At the DFT-PBE level, the (10-10) surface of HfZr2N3 (space group P-3m1) (5.5 Å film) shows a work function Φ of 3.31 eV.
According to DFT-PBEsol, an atomically thin sheet of monoclinic NbWS2Se2 (space group Cm) (4 layers) (remark: doubtful) has a work function Φ of 5.49 eV.
At the DFT-r2SCAN level, the (100) facet of tetragonal In2AlNSb2 (space group I-4m2) (6.2 Å film) shows a work function Φ of 4.64 eV.
According to DFT-r2SCAN, the (10-10) surface of TiO (space group P-62m) (11.4 Å film) has a work function Φ of 3.87 eV. When TiO (phase not stated) is measured, the work function is 4.7 eV (photoemission spectroscopy).
According to DFT-PBE, the (11-20) facet of hexagonal HfTiN2 (space group P-6m2) (9.2 Å film) has a work function Φ of 3.84 eV.
At the DFT-PBE level, the (110) facet of rock-salt CdTe (space group Fm-3m) (8.6 Å film) shows a work function Φ of 4.83 eV. Measurements on CdTe (F-43m) find a work function of 5.7 eV.
At the revPBE level, the (0001) facet of beta-MoSi2 (6.6 Å film) shows a work function Φ of 4.05 eV. Experiment gives MoSi2 (I4/mmm) a work function of 4.73 eV.
According to rev-vdW-DF2, an atomically thin sheet of rhombohedral GeSb2Se4 (space group R3m) (2 layers) (remark: doubtful) has a work function Φ of 4.66 eV.
At the DFT (LDA) level, the (001) surface of CoPdSi2 (space group P21) (9.2 Å film) shows a work function Φ of 4.91 eV.
According to DFT-PBEsol, the (110) facet of cubic LiZn (space group Pm-3m) (6.4 Å film) has a work function Φ of 3.66 eV.
According to DFT-PBE, the (110) surface of Ge (space group Ia-3) (10.0 Å film, hydrogen-capped) (remark: doubtful) has a work function Φ of 4.35 eV.
At the DFT-r2SCAN level, a (100) slab of Cs2NF (about 7 Å thick (on the ordered crystal's own axes), with K for the outermost Cs) shows a work function Φ of 1.01 eV.